At the DFT (r2SCAN) level, an O atom (bonded to 2 In and 2 Zn at 2.02 to 2.23 Å) in amorphous oxide with a metal composition of In:Ga:Zn = 5:1:6 (quenched sample no. 5, free of defects) (remark: such values missed their lab check; a learned potential made the glass) shows a nuclear quadrupole coupling constant C_Q of ¹⁷O of 2.94 MHz and an electric field gradient asymmetry parameter of 0.38.

At the HSE06 on r2SCAN geometries level, an O atom (bonded to 4 Zn; 3.89 Å from the defect) at an O vacancy (charge +2; the missing O was bonded to 4 Zn; nearest metals Zn at 1.5 Å, Zn at 1.9 Å, Zn at 2.8 Å, Zn at 2.9 Å and Zn at 3.0 Å) in a-In-Zn-O (cation ratio In:Zn = 1:3) (remark: such values missed their lab check; a learned potential made the glass; includes a lasting rearrangement of the glass) shows a nuclear quadrupole coupling constant C_Q of ¹⁷O of 1.22 MHz.

According to LAK on r2SCAN geometries, an O atom (bonded to 2 Ga and 1 Zn; 2.91 Å from the defect) at interstitial H (charge -1; as H on metal; nearest metals Zn at 1.7 Å, Zn at 1.7 Å, Zn at 3.2 Å, Ga at 3.3 Å and Ga at 3.3 Å) in a-Ga-Zn-O (cation ratio Ga:Zn = 1:1) (remark: such values missed their lab check; a learned potential made the glass; usually not the lowest form at this charge) has a nuclear quadrupole coupling constant C_Q of ¹⁷O of 5.74 MHz.

At the DFT (r2SCAN) level, an O atom (bonded to 3 Ga and 1 Zn; to 3 Ga without the defect; 3.95 Å from the defect) at an O vacancy holding two H (charge +2; as one H on metal and a hydroxyl; the missing O was bonded to 1 In, 1 Ga and 1 Zn; nearest metals Ga at 2.0 Å, In at 2.2 Å, Zn at 2.2 Å, Ga at 3.2 Å and Ga at 3.8 Å) in amorphous oxide with a metal composition of In:Ga:Zn = 1:4:1 (remark: such values missed their lab check; a learned potential made the glass) shows a nuclear quadrupole coupling constant C_Q of ¹⁷O of 3.80 MHz and an electric field gradient asymmetry parameter of 0.54.

According to DFT (r2SCAN), an O atom (bonded to 3 In and 1 Zn; 3.97 Å from the defect) at interstitial H (charge -1; as H on metal; nearest metals Ga at 1.7 Å, In at 1.9 Å, Zn at 2.8 Å, Zn at 2.9 Å and Zn at 3.2 Å) in amorphous oxide with a metal composition of In:Ga:Zn = 1:1:2 (remark: such values missed their lab check; a learned potential made the glass; usually not the lowest form at this charge) has a nuclear quadrupole coupling constant C_Q of ¹⁷O of -1.87 MHz and an electric field gradient asymmetry parameter of 0.81.

At the LAK on r2SCAN geometries level, an O atom (bonded to 3 In and 1 Ga; 3.90 Å from the defect) at interstitial H (charge -1; as a hydroxyl; nearest metals In at 2.6 Å, In at 2.6 Å, In at 2.8 Å, In at 2.9 Å and In at 3.3 Å) in a-In-Ga-O (cation ratio In:Ga = 2:1) (remark: such values missed their lab check; a learned potential made the glass; metals trap two of the electrons, and in HSE06 such forms are almost never as stable as charge +1) shows a nuclear quadrupole coupling constant C_Q of ¹⁷O of -0.88 MHz.

According to HSE06 on r2SCAN geometries, an O atom (bonded to 4 In; 3.90 Å from the defect) at an O vacancy holding one H (charge +1; as H on metal; the missing O was bonded to 3 In; nearest metals In at 2.1 Å, In at 2.2 Å, In at 2.5 Å, Zn at 3.1 Å and Zn at 3.1 Å) in a-In-Zn-O (cation ratio In:Zn = 2:1) (remark: such values missed their lab check; a learned potential made the glass; the sign means little, as η is near 1) has a nuclear quadrupole coupling constant C_Q of ¹⁷O of 2.14 MHz.

According to LAK on r2SCAN geometries, an O atom (bonded to 2 In and 1 Zn; 2.44 Å from the defect) at an O vacancy with one H 2.7 Å away (charge -1; as H on metal; the missing O was bonded to 2 In and 1 Ga; the metals nearest to the vacant site are In at 1.5 Å, Ga at 1.7 Å, In at 2.9 Å, Zn at 3.2 Å and In at 3.3 Å) in amorphous In-Ga-Zn oxide (In:Ga:Zn = 3:1:1) (remark: such values missed their lab check; a learned potential made the glass; metals trap two of the electrons, and in HSE06 such forms are almost never as stable as charge +1; includes a lasting rearrangement of the glass) has a nuclear quadrupole coupling constant C_Q of ¹⁷O of 3.61 MHz.

According to LAK on r2SCAN geometries, an O atom (bonded to 2 In and 2 Zn; 2.88 Å from the defect) at an O vacancy holding one H (charge -1; as H on metal; the missing O was bonded to 1 Ga and 2 Zn; nearest metals Ga at 1.6 Å, Zn at 1.7 Å, Zn at 2.3 Å, Zn at 3.1 Å and Zn at 3.2 Å) in amorphous oxide with a metal composition of In:Ga:Zn = 1:1:4 (remark: such values missed their lab check; a learned potential made the glass; metals trap two of the electrons, and in HSE06 such forms are almost never as stable as charge +1) has a nuclear quadrupole coupling constant C_Q of ¹⁷O of 1.26 MHz.

At the HSE06 on r2SCAN geometries level, an O atom (bonded to 1 Ga and 3 Zn; 2.69 Å from the defect) at an O vacancy (charge +2; the missing O was bonded to 1 Ga and 2 Zn; nearest metals Ga at 2.4 Å, Zn at 2.7 Å, Zn at 2.7 Å, Zn at 2.7 Å and Zn at 2.8 Å) in a-Ga-Zn-O (cation ratio Ga:Zn = 1:5) (remark: such values missed their lab check; a learned potential made the glass) shows a nuclear quadrupole coupling constant C_Q of ¹⁷O of -2.58 MHz.

According to DFT (r2SCAN), an O atom (bonded to 2 In and 1 Ga; 2.55 Å from the defect) at an O vacancy (charge 0; the missing O was bonded to 3 In and 1 Ga; nearest metals In at 1.7 Å, In at 2.3 Å, Ga at 2.5 Å, Ga at 2.8 Å and In at 2.8 Å) in amorphous oxide with a metal composition of In:Ga:Zn = 2:3:1 (remark: such values missed their lab check; a learned potential made the glass) has a nuclear quadrupole coupling constant C_Q of ¹⁷O of 4.61 MHz and an electric field gradient asymmetry parameter of 0.55.

According to DFT (r2SCAN), an O atom (bonded to 1 Ga and 2 Zn; 3.27 Å from the defect) at an O vacancy holding one H (charge -1; as H on metal; the missing O was bonded to 3 Ga; nearest metals Ga at 1.5 Å, Ga at 1.9 Å, Ga at 2.0 Å, Zn at 2.5 Å and Zn at 3.4 Å) in a-Ga-Zn-O (cation ratio Ga:Zn = 1:2) (remark: such values missed their lab check; a learned potential made the glass; it may ionize in a larger cell; metals trap two of the electrons, and in HSE06 such forms are almost never as stable as charge +1) has a nuclear quadrupole coupling constant C_Q of ¹⁷O of 4.61 MHz and an electric field gradient asymmetry parameter of 0.23.